In(NO₃)₃ in Cc
functional: r2SCAN
indium 5s occupation number per atom: 0.6
band center ε_5s − E_VBM of occupied In states: -6.76 eV
indium 5p occupation number per atom: 0.8
band center ε_5p − E_VBM of occupied In states: -6.77 eV
nitrogen 2p occupation number per atom: 1.8
band center ε_2p − E_VBM of occupied N states: -7.75 eV

Ba3TiAs3 in Cmce
functional: r²SCAN+rVV10
barium 5p occupation number per atom: 6.0
occupied Ba 5p band centre relative to EF: -14.44 eV
titanium 3d occupation number per atom: 2.9
occupied Ti 3d band centre relative to EF: -2.51 eV
arsenic 4s occupation number per atom: 1.7
occupied As 4s band centre relative to EF: -10.68 eV

CrMnB2 in Amm2
functional: r2SCAN
chromium 3d occupation number per atom: 5.2
occupied Cr 3d band centre relative to EF: -2.73 eV
manganese 3d occupation number per atom: 5.7
occupied Mn 3d band centre relative to EF: -2.91 eV
boron 2p occupation number per atom: 2.6
occupied B 2p band centre relative to EF: -5.28 eV

Cr₃Sb(PO₄)₄ in Pm
functional: r²SCAN+U
phosphorus 3p occupation number per atom: 1.1
band center ε_3p − E_VBM of occupied P states: -6.64 eV
oxygen 2p occupation number per atom: 5.0
band center ε_2p − E_VBM of occupied O states: -4.52 eV

CaAg2V4O12 in P4/nbm
functional: r2SCAN
silver 4d occupation number per atom: 9.8
band center ε_4d − E_VBM of occupied Ag states: -1.48 eV
vanadium 3d occupation number per atom: 2.9
band center ε_3d − E_VBM of occupied V states: -4.28 eV
oxygen 2p occupation number per atom: 4.8
band center ε_2p − E_VBM of occupied O states: -3.44 eV

Cs₄YbSn₃Se₉ in R3
functional: r²SCAN+rVV10
cesium 5p occupation number per atom: 6.0
band center ε_5p − E_VBM of occupied Cs states: -9.77 eV
ytterbium 5d occupation number per atom: 1.6
ytterbium 4f occupation number per atom: 13.8
band center ε_4f − E_VBM of occupied Yb states: -0.04 eV
tin 5s occupation number per atom: 1.3

TiFeRuRh in F4̄3m
functional: r2SCAN
titanium 3d occupation number per atom: 2.8
occupied Ti 3d band centre relative to EF: -2.77 eV
iron 3d occupation number per atom: 6.4
occupied Fe 3d band centre relative to EF: -4.06 eV
ruthenium 4d occupation number per atom: 7.5
occupied Ru 4d band centre relative to EF: -2.72 eV

SrLaY₂Ru in P4/mmm
functional: r2SCAN
lanthanum 5d occupation number per atom: 2.4
occupied La 5d band centre relative to EF: -1.56 eV
lanthanum 4f occupation number per atom: 0.2
occupied La 4f band centre relative to EF: -1.41 eV
yttrium 4d occupation number per atom: 1.9
occupied Y 4d band centre relative to EF: -1.51 eV

La₄GaSi₃ in Pmm2
functional: r2SCAN
lanthanum 5d occupation number per atom: 2.2
occupied La 5d band centre relative to EF: -1.79 eV
lanthanum 4f occupation number per atom: 0.1
occupied La 4f band centre relative to EF: -1.51 eV
gallium 4s occupation number per atom: 1.1
occupied Ga 4s band centre relative to EF: -6.13 eV

LaAu₃Ga₃ in Pmmn
functional: r2SCAN
gallium 4s occupation number per atom: 1.3
occupied Ga 4s band centre relative to EF: -6.48 eV
gallium 4p occupation number per atom: 2.2
occupied Ga 4p band centre relative to EF: -3.61 eV

La₂Au₃Sn₆ in I4mm
functional: r2SCAN
lanthanum 5d occupation number per atom: 2.2
occupied La 5d band centre relative to EF: -2.42 eV
lanthanum 4f occupation number per atom: 0.2
occupied La 4f band centre relative to EF: -1.61 eV
gold 5d occupation number per atom: 9.6
occupied Au 5d band centre relative to EF: -5.13 eV

La4Ni3Ga in Pmm2
functional: r2SCAN
gallium 4s occupation number per atom: 1.2
occupied Ga 4s band centre relative to EF: -6.25 eV
gallium 4p occupation number per atom: 2.1
occupied Ga 4p band centre relative to EF: -1.77 eV